Calculated properties

zircon-type ZrSiO$_{4}$, biaxially strained by +4.5% in the (110) plane, cell otherwise fixed by DFT (PBEsol) → energy difference ΔE with respect to the unstrained lattice 65.55 meV atom⁻¹, ⟨σ$_{∥}$⟩ (tension positive) 19.49 GPa
WMo$_{2}$Se$_{2}$Te$_{4}$ [P3m1], biaxially strained by +2% in the (0001) plane, cell otherwise fixed by r²SCAN+rVV10 → energy difference ΔE with respect to the unstrained lattice 10.58 meV atom⁻¹, ⟨σ$_{∥}$⟩ (tension positive) 3.310 GPa
CaZrHf$_{2}$O$_{7}$ [C2], biaxially strained by +2% in the (001) plane, cell otherwise fixed by r2SCAN meta-GGA → energy difference ΔE with respect to the unstrained lattice 10.52 meV atom⁻¹, ⟨σ$_{∥}$⟩ (tension positive) 5.296 GPa
Ba$_{2}$Cu$_{3}$AgO$_{4}$ [C2/m], [010] axis strained uniaxially by -2% by PET-OMAD-S (machine-learned potential) → energy difference ΔE with respect to the unstrained lattice 1.776 meV atom⁻¹, σ (uniaxial, tension positive) -1.772 GPa
Sc$_{2}$SiTe [R-3m], (10-10) biaxial strain, ε = -1% by PET-OMat-S (machine-learned potential) → energy difference ΔE with respect to the unstrained lattice 1.648 meV atom⁻¹, ⟨σ$_{∥}$⟩ (tension positive) -1.167 GPa
YRu2GeSi [I4mm], +1% biaxial strain in the (001) plane by rMS-RPBEl → energy difference ΔE with respect to the unstrained lattice 3.137 meV atom⁻¹, ⟨σ$_{∥}$⟩ (tension positive) 2.977 GPa
Cs$_{3}$TeO$_{4}$F [P-43m], (111) biaxial strain, ε = +3% by rMS-RPBEl → energy difference ΔE with respect to the unstrained lattice 3.088 meV atom⁻¹, ⟨σ$_{∥}$⟩ (tension positive) 0.623 GPa
WMo$_{2}$S$_{4}$Te$_{2}$ [Cm], [010] axis strained uniaxially by -1% by PET-OMat-S+D3(BJ) (machine-learned potential) → energy difference ΔE with respect to the unstrained lattice 1.168 meV atom⁻¹, σ (uniaxial, tension positive) -1.899 GPa
Pt$_{5}$Au [P4/mmm], (001) biaxial strain, ε = -2.4% by optB88-vdW (remark: doubtful) → energy difference ΔE with respect to the unstrained lattice 11.46 meV atom⁻¹
B$_{2}$NP [P-4m2], biaxially strained by +2.4% in the (110) plane, cell otherwise fixed by DFT-LDA → energy difference ΔE with respect to the unstrained lattice 17.85 meV atom⁻¹, ⟨σ$_{∥}$⟩ (tension positive) 13.63 GPa
Ga$_{4}$Al$_{2}$P$_{3}$As$_{3}$ [P-4m2], [100] axis strained uniaxially by +4.5% by r2SCAN meta-GGA → energy difference ΔE with respect to the unstrained lattice 16.61 meV atom⁻¹, σ (uniaxial, tension positive) 5.357 GPa
Ag$_{3}$PO$_{4}$ [P-3m1], [11-20] axis strained uniaxially by +0.5% by r2SCAN meta-GGA → energy difference ΔE with respect to the unstrained lattice 0.075 meV atom⁻¹, σ (uniaxial, tension positive) 0.355 GPa
Ga2At3 [I41/amd], +1.5% biaxial strain in the (110) plane, other dimensions held by SCAN+rVV10 → energy difference ΔE with respect to the unstrained lattice 1.723 meV atom⁻¹, ⟨σ$_{∥}$⟩ (tension positive) 0.691 GPa
Pb4CdS3Se2 [I4mm], +2.25% biaxial strain in the (110) plane by DFT (PBEsol) → energy difference ΔE with respect to the unstrained lattice 10.73 meV atom⁻¹, ⟨σ$_{∥}$⟩ (tension positive) 2.734 GPa
LiSnBr$_{3}$ [P2$_{1}$/m], under +1.12% shear between [100] and [010] by CHGNet 0.3.0 (machine-learned potential) → energy difference ΔE with respect to the unstrained lattice 0.021 meV atom⁻¹, shear stress 0.012 GPa
SrThBr$_{6}$ [R-3], biaxially strained by +2% in the (0001) plane, cell otherwise fixed by PET-OMat-S+D3(BJ) (machine-learned potential) → energy difference ΔE with respect to the unstrained lattice 2.991 meV atom⁻¹, ⟨σ$_{∥}$⟩ (tension positive) 0.587 GPa
LiFeF$_{6}$ [R-3], under +3.6% shear between [0001] and [11-20] by PET-OMat-S (machine-learned potential) → energy difference ΔE with respect to the unstrained lattice 0.894 meV atom⁻¹, shear stress 0.683 GPa
Ba$_{3}$Sr$_{4}$O$_{7}$ [Immm], [001] axis strained uniaxially by -1.2% by rigid-ion Morse (force field) → energy difference ΔE with respect to the unstrained lattice 0.617 meV atom⁻¹, σ (uniaxial, tension positive) -0.877 GPa
Li$_{3}$N [Pm-3m], [001] axis strained uniaxially by -1% by r2SCAN meta-GGA → energy difference ΔE with respect to the unstrained lattice 0.848 meV atom⁻¹, σ (uniaxial, tension positive) -1.483 GPa
InS [R3m], -2.4% biaxial strain in the (0001) plane by rev-vdW-DF2 → energy difference ΔE with respect to the unstrained lattice 9.257 meV atom⁻¹, ⟨σ$_{∥}$⟩ (tension positive) -2.320 GPa
Li$_{2}$PbGeS$_{4}$ [I-42m], [001] axis strained uniaxially by -1.2% by DFT (PBEsol) → energy difference ΔE with respect to the unstrained lattice 0.343 meV atom⁻¹, σ (uniaxial, tension positive) -0.466 GPa
Cd4SnGeO8 [C2/m], +0.5% biaxial strain in the (010) plane by MACE-MPA-0 (machine-learned potential) → energy difference ΔE with respect to the unstrained lattice 0.411 meV atom⁻¹, ⟨σ$_{∥}$⟩ (tension positive) 0.948 GPa
Ga2Al2N3P [Cmm2], +1.5% biaxial strain in the (001) plane by r2SCAN meta-GGA → energy difference ΔE with respect to the unstrained lattice 4.130 meV atom⁻¹, ⟨σ$_{∥}$⟩ (tension positive) 3.387 GPa
BaSrAg2P2 [P-3m1], -3.6% biaxial strain in the (0001) plane by r2SCAN meta-GGA → energy difference ΔE with respect to the unstrained lattice 33.11 meV atom⁻¹, ⟨σ$_{∥}$⟩ (tension positive) -6.176 GPa